DFT results

| formula | space group | case | theory | remark | result |
|---|---|---|---|---|---|
| Ni2GeSi | No. 31 | uniaxial strain ε = +1% along [100] | PET-OMAD-S (machine-learned potential) | - | volume 12.5 Å³/atom |
| NiCu7 | No. 225 | - | GGA-PBE | doubtful: it includes the strain energy of another functional's geometry | heat of formation 0.02 eV/atom |
| Ag3Cu2Au3 | No. 115 | ε_biax = +3% in the (001) plane | MACE-MPA-0 (machine-learned potential) | - | volume 16.8 Å³/atom |
| Ni3CoPrC | No. 191 | - | GGA-PBE | - | heat of formation -0.09 eV/atom |
| Ge5Si7 | No. 156 | - | GFN1-xTB (tight binding) | - | lowest Γ-point phonon frequency excluding acoustic modes (imaginary reported as negative) 40.39 cm-1 |
| AlInSc3N5 | No. 160 | - | LDA | - | theoretical band gap 0.79 eV |
| AlB7P8 | Pmm2 | at 2 GPa | r²SCAN+D3(BJ) | - | volume 16.0 Å³/atom |
| FeCo6Pt | P4/mmm | -0.75% biaxial strain in the (110) plane | GGA-PBE | - | theoretical band gap 0.00 eV |
| Fe2NdBaO5 | No. 51 | - | PBE+U | - | a-axis length 8.198 Å; length of lattice vector b 3.956 Å; c 7.754 Å |
| Cr6BSnSi | P-6 | - | WC | - | average DOS within approximately ±0.2 eV of the Fermi level 0.884 states/eV per atom |
| ReTa3S8 | No. 187 | at 1.5 gigapascals | GGA-PBE | - | theoretical band gap 0.00 eV |
| Fe7CuC2 | No. 123 | ε_biax = -1.5% in the (001) plane | GGA-PBEsol | - | density of states at the Fermi level 0.552 states/eV per atom; spin polarisation near the Fermi level -28.04 %; largest on-site spin moment 2.965 μ_B |